Crystal, Space group, Case, Method, Nearest-neighbor Br-Mo distance (charge state 0) [angstrom], "Distance of the Br atom from the lattice site, charge 0 [angstrom]", Nearest-neighbor Br-Mo distance (charge state -1) [angstrom], "Distance of the Br atom from the lattice site, charge -1 [angstrom]"
2H-MoTe2, P63/mmc, Br on Te's site, DD-RSH-CAM, 2.59, 0.18, 2.65, 0.20
rhombohedral molybdenum disulfide, -, "S-site Br, substitutional site 3a, coordination number 3 with Mo ligands, mean bond length at the site 2.40 Å", DD-RSH-CAM, 2.59, 0.31, 2.69, 0.35